Q: What does DFT (r2SCAN) give for α-Ga4GeO8 (No. 12)?
A: The static εr is 10.1.

Q: What does r2SCAN+rVV10 give for BiTl2Br5 (No. 62)?
A: The static εr is 27.2.

Q: What does DFT (r2SCAN) give for ordered Hf0.5Ti0.5O2 (No. 13)?
A: The static εr is 37.4.
Measurements on Hf0.5Ti0.5O2 (Pbcn) find a static permittivity of 33.3 (ceramic, quenched (high) form).

Q: What does r2SCAN+rVV10 give for RaIF (P4/nmm)?
A: The static εr is 8.5.

Q: What does DFT (r2SCAN) give for LuBeF5 (Pnma)?
A: The static εr is 6.4.

Q: What does DFT (r2SCAN) give for KBH4 (No. 216)?
A: The static εr is 3.7.

Q: What does r2SCAN+rVV10 give for Rb3TaO4 (Pnma)?
A: The static εr is 6.2.

Task: estimate the DFT (r2SCAN) result for NaAsF6 (No. 87).
Answer: static εr 3.3